DFT results

r2SCANh run on As4Ga2SiZn (space group I-42m, #121) finished: net magnetization = 0.0 μB/atom
r2SCAN, for the best-conducting or the mean polarisation run on Sr4TiTa3O12 (space group Im-3m) finished: Epl of the lowest plasmon mode (best-conducting or average polarization) = 2.05 eV
r2SCAN+rVV10 run on Rb2Tl2HgMn5Te8 (space group P21212) finished: rigidity modulus = 10 GPa, Young's modulus = 25 GPa
r2SCAN run on CCa4 (space group Pm-3m, #221) finished: D_calc = 1.92 g/cm^3, formation energy with respect to competing phases = 298 meV/atom, cohesive energy (E_coh) = 2.99 eV per atom, Fermi-level density of states = 0.15 per eV per atom
r2SCAN run on Dy2Ga8Ni9 (space group R-3m, #166) finished: ρ0λ = 19.0 10⁻¹⁶ Ω m², ρ × λ (best axis) = 11.2 10⁻¹⁶ Ω m², worst-axis ρλ product = 29.1 10⁻¹⁶ Ω m², spin polarization P of the electric current (P < 0 for minority spin) = -3 %
HSE06 run on FO7V3 (space group Pmmn, #59) finished: net magnetization = 0.0 μB/atom
r2SCAN run on N8Zr7 (space group Fm-3m, #225) finished: net magnetization = 0.0 μB/atom
rev-vdW-DF2 run on Bi2Nb3Te5 (space group I-43m, #217) finished: calculated bandgap energy = 0.6 eV